formula	theory	minimum adsorbate–surface Ta–Al distance [Å]	shortest Ta_ads–Ta_surf distance [Å]	minimum adsorbate–surface C–Al distance [Å]	minimum adsorbate–surface N–Al distance [Å]	d(Ta–C) in the adsorbate [Å]	longest Ta-N bond length in the adsorbate [Å]
Ta((CH3)3CN)(CH3NCH2)(N(CH3)2)2 adsorbed on Al-terminated Al3Ta(110)	rev-vdW-DF2	2.91	2.99	2.09	1.98	2.75	2.31